Task: estimate the r²SCAN result for the Ti-F complex (substitutional Ti and off-center substitutional F on two Ru sites) in Ru [P6_3/mmc] (96-site supercell, pair separation 3.11 Å, lattice-site separation 2.65 Å, no common host neighbors, F coordinated by 3 Ru).
Answer: change in total relaxation volume on association of the two defects 0.1 Å³, maximum displacement d_max of the host atoms 0.08 angstrom, Bader charge on Ti 1.43 e, shortest Ti-Ru interatomic distance 2.63 angstrom, displacement of Ti from the ideal lattice site 0.12 angstrom and Bader charge on F -0.69 e

Q: What does r²SCAN give for the Al_Cu–Co_Cu defect pair in Cu [Fm-3m] (108-site supercell, pair separation 4.38 Å, lattice-site separation 4.37 Å, 2 common host neighbors)?
A: The change in total relaxation volume on association of the two defects is -0.1 Å³, the maximum displacement d_max of the host atoms is 0.02 angstrom, the Bader charge on Al is 1.76 e, the shortest Al-Cu interatomic distance is 2.54 angstrom, the displacement of Al from the ideal lattice site is 0.00 angstrom and the Bader charge on Co is 0.19 e.

Q: What does r²SCAN give for the H-H pair (interstitial H) in Mo [Im-3m] (108-site supercell, 2.75 Å apart, sharing 1 host neighbour, each H beside 4 Mo)?
A: The change in total relaxation volume on association of the two defects is 0.0 Å³, the maximum displacement d_max of the host atoms is 0.10 angstrom, the Bader charge on H is -0.53 e and the shortest H-Mo interatomic distance is 1.83 angstrom.